Calculated properties

LaPrHo2Sb2Se2 [#139] by PBEsol => G 40 GPa, Young's modulus of elasticity 100 GPa
Ca2MgZnAs2Se [R3m] by HSE06 => computed band gap 1.91 eV